a learned potential, which relaxed it where DFT didn't run on cubic LaLuCu2 in Fm-3m finished: V (MLIP-relaxed) = 21.79 A^3/atom, E_form (relaxed and evaluated with an ML potential) = -0.154 eV atom⁻¹, MLIP hull distance at the MLIP-optimized geometry = 48 meV/atom
a learned potential, which relaxed it where DFT didn't run on tetragonal Cs2ZnO2 in I4/mmm finished: V (MLIP-relaxed) = 26.16 A^3/atom, E_form (relaxed and evaluated with an ML potential) = -1.459 eV atom⁻¹, MLIP hull distance at the MLIP-optimized geometry = 62 meV/atom
a learned potential, which relaxed it where DFT didn't run on orthorhombic LuRuGa in Pnma finished: V (MLIP-relaxed) = 17.94 A^3/atom, E_form (relaxed and evaluated with an ML potential) = -0.571 eV atom⁻¹, MLIP hull distance at the MLIP-optimized geometry = 10 meV/atom
a learned potential, which relaxed it where DFT didn't run on rhombohedral SrMo2N3 in R-3m finished: V (MLIP-relaxed) = 11.31 A^3/atom, E_form (relaxed and evaluated with an ML potential) = -0.480 eV atom⁻¹, MLIP hull distance at the MLIP-optimized geometry = 208 meV/atom
a learned potential, which relaxed it where DFT didn't run on tetragonal Ti5Ta2C2N6 in I4/mmm finished: V (MLIP-relaxed) = 10.32 A^3/atom, E_form (relaxed and evaluated with an ML potential) = -1.354 eV atom⁻¹, MLIP hull distance at the MLIP-optimized geometry = 111 meV/atom
a learned potential, which relaxed it where DFT didn't run on tetragonal BaLaAl4 in P4mm finished: V (MLIP-relaxed) = 26.25 A^3/atom, E_form (relaxed and evaluated with an ML potential) = -0.330 eV atom⁻¹, MLIP hull distance at the MLIP-optimized geometry = 95 meV/atom
the learned potential PET-MAD, at its own relaxed structure and not DFT's run on monoclinic Rb2Ge2SiS5 in C2 finished: V (MLIP-relaxed) = 30.15 A^3/atom, E_form (relaxed and evaluated with an ML potential) = -0.799 eV atom⁻¹, MLIP hull distance at the MLIP-optimized geometry = 125 meV/atom